| compound | symmetry | theory | result |
|---|---|---|---|
| Sr2InO3F | P4/nmm | HSE06 | lowest optical-branch frequency at the BZ center (negative for an imaginary mode) -55.48 cm^-1 |
| Ta4WNb | P4/mmm | MS-PBEl | DOS near E_F (about ±0.2 eV) 1.137 states/eV per atom |